Simulation summary

| crystal | symmetry | system | theory | remark | result |
|---|---|---|---|---|---|
| Ni2PtPd | I4/mmm | - | PBE | - | ωp ∥ c 5.697 eV; (ρλ)_avg over directions 6.010 10⁻¹⁶ Ω m²; basal-plane resistivity scaling figure of merit (ρ0λ) 5.707 10⁻¹⁶ Ω m²; ρλ figure of merit for c-axis transport 6.727 10⁻¹⁶ Ω m² |
| strontium hafnium oxide SrHfO₃ | Cmcm | - | AM05 | doubtful: it includes the strain energy of another functional's geometry | total energy with respect to the I4/mcm structure -1.98 meV/atom |
| VMoCl6 | P-31m | -1% biaxial strain in the (10-10) plane | LDA | - | density of states within about 0.2 eV of the Fermi energy 2.286 states/eV per atom; largest local magnetic moment (spin contribution) 0.000 Bohr magnetons |
| niobium chromium nitride NbCrN₂ | P3m1 | - | LDA | - | density of states within about 0.2 eV of the Fermi energy 0.609 states/eV per atom; average band velocity magnitude at EF 2.971 10⁵ m/s; electron spin polarization in an energy window around EF -12.31 %; largest local magnetic moment (spin contribution) 1.365 Bohr magnetons |